r2SCAN+D3(BJ) predicts that Hf2 Sn3 Te10 in C2/m has a V/N of 32.3 Å^3/atom.
OFR2 predicts that Hg4Se3Te in R3m (-2% biaxial strain in the (0001) plane) has a V/N of 29.8 Å^3/atom.
r2SCAN+D3(BJ) predicts that C8H6Se2 in P2_1/c (at 3 GPa) has a V/N of 10.3 Å^3/atom.
r2SCAN predicts that Al2 Cu1 Ti2 in R3m (uniaxially strained by +1% along [0001]) has a V/N of 15.8 Å^3/atom.
MACE-MPA-0 (machine-learned potential) gives Co1 Fe3 in Immm (ε_biax = +1.5% in the (010) plane) a V/N of 12.0 Å^3/atom.
PBEsol predicts that CuGaBr4 in I-4 has a V/N of 29.1 Å^3/atom.
r2SCAN predicts that Sc2 Te1 in P6_3mc has a V/N of 26.5 Å^3/atom.
r2SCAN+D3(BJ)-ATM predicts that C2 Cl3 N1 in P2_1/c (at 1.5 GPa) has a V/N of 18.7 Å^3/atom.
MACE-MPA-0 (machine-learned potential) gives Mo3 S2 Se2 in C2/m a V/N of 17.5 Å^3/atom.
PBEsol gives La2Al in Pnma a V/N of 29.1 Å^3/atom.
r2SCAN predicts that Hg1 Na2 S2 Sn1 Te2 in Fmm2 has a V/N of 32.4 Å^3/atom.
PET-OMAD-S (machine-learned potential) predicts that S1 Sb1 Sc2 in Pmmn has a V/N of 21.1 Å^3/atom.